First-principles data

Compound  Space group  Case  Method  Result
Ta$_2$Nb$_3$N$_5$  P$\bar{6}$m2  (0001) plane strained biaxially by -2.25%, remaining dimensions unchanged  PET-OMat-S (machine-learned potential)  lowest zone-center optical phonon frequency (negative if imaginary) 89.50 cm^-1
PbGe  F$\bar{4}$3m  -  rev-vdW-DF2  density of states within about 0.2 eV of the Fermi energy 0.182 states/eV per atom; avg. Fermi velocity v$_F$ 8.071 10⁵ m/s